DFT results

ordered In0.5Ga0.5Sb in #156, Pb-for-In substitution (PbIn), 1 in 9
functional: r2SCAN+rVV10
remark: doubtful
substitution energy E_sub: 1.00 eV

In3Ga2As3Sb2 in R3m, (11-20) surface, 6.5 Å film
functional: r2SCAN
ionisation energy: 5.02 eV

HfZrC2 in P4/mmm, (110) surface, 4.6 Å film
functional: LDA
remark: doubtful
DOS near EF (about ±0.2 eV): 0.079 states/eV per atom

Nb2CN in P3m1, (11-20) surface, 6.5 Å film
functional: PBEsol
workfunction: 3.81 eV